Simulation summary

Formula  Case  Functional  Remark  Result
otherwise H-saturated Si(110) surface  cell's unreacted Si-H bonds (8, held in place) around the step SiH2Cl* → SiH* + HCl(g) (at two bonded surface atoms (Si-SiH2Cl and Si-H)), cell area 1.3 nm²  PBEsol Born charges  not checked against measurements; the product may have lower forms; rough, from few k-points  post-reaction IR intensity summed over their stretching modes, with the field perpendicular to the surface 44 km/mol
SiO₂ (amorphous, surface OH: 4.1 nm⁻²)  cell's unreacted O-H bonds (2, held in place) around the step O-H* + O-Hf(C5H5)(NMe2)2* → (O)2Hf(C5H5)(NMe2)* + HNMe2 (earlier: HfCp(NMe2)3 binds at O-H and loses NMe2 as HNMe2), cell area 1.5 nm²  PBEsol Born charges  not checked against measurements; one small patch, and a learned potential made the glass; rough, from few k-points  total IR intensity of their stretching modes before the reaction step (electric field normal to the surface) 16 km/mol
H-terminated Ge(100)-(2×1) (one H per dimer atom)  cell's unreacted Ge-H bonds (7, held in place) around the step Ge-H* + SiMe3(NMe2) → Ge-SiMe3* + HNMe2, cell area 1.3 nm²  PBEsol Born charges  not checked against measurements; rough, from few k-points  total IR intensity of their stretching modes before the reaction step (electric field normal to the surface) 177 km/mol
diamond(111) with 1 ML of H (one on each surface C atom)  cell's unreacted C-H bonds (15, held in place) around the step C-H* + HfCl4 → C-HfCl3* + HCl, cell area 0.9 nm²  PBEsol Born charges  not checked against measurements; rough, from few k-points  total IR intensity of their stretching modes before the reaction step (electric field normal to the surface) 192 km/mol
H-covered (0001̄) surface of 4H-SiC with steps one bilayer high  cell's unreacted C-H bonds (36, held in place) around the step SiH2(g) + H* → SiH3* (at a surface Si atom at a step's edge; with very narrow terraces), cell area 2.6 nm²  PBEsol Born charges  not checked against measurements; rough, from few k-points  total IR intensity of their stretching modes before the reaction step (electric field normal to the surface) 14 km/mol
β-Si3N4(0001) with 6.0 NH2 and 6.0 NH per nm²  cell's unreacted N-H bonds (21, held in place) around the step N-H* + HfCp(NMe2)3 → N-Hf(C5H5)(NMe2)2* + HNMe2, 1.5 nm² cell  PBEsol Born charges  not checked against measurements; the product may have lower forms; rough, from few k-points  post-reaction IR intensity summed over their stretching modes, with the field perpendicular to the surface 189 km/mol
hydroxylated α-Al₂O₃(0001) (15.3 bridging OH/nm²)  cell's unreacted O-H bonds (14, held in place) around the step O-H* + MoF6 → O-MoF5* + HF, cell area 1.4 nm²  PBEsol Born charges  not checked against measurements; rough, from few k-points  total IR intensity of their stretching modes before the reaction step (electric field normal to the surface) 81 km/mol
AlN(101̄0) slab with a single H adsorbed on every top-layer N and a single NH₂ on every top-layer Al  cell's unreacted N-H bonds (10, held in place) around the step N-H* + Hf(NMe2)4 → N-Hf(NMe2)3* + HNMe2, cell area 0.9 nm²  PBEsol Born charges  not checked against measurements; the product may have lower forms; rough, from few k-points  post-reaction IR intensity summed over their stretching modes, with the field perpendicular to the surface 137 km/mol